DFT results

Crystal & Symmetry & Theory & Computed direct gap E$_{g}$^dir [eV] & Computed electronic band gap E$_{g}$ with SOC included [eV] \\
\hline
CdAlBiTe & No. 31 & DFT-HSE06 & 0.71 & 0.25 \\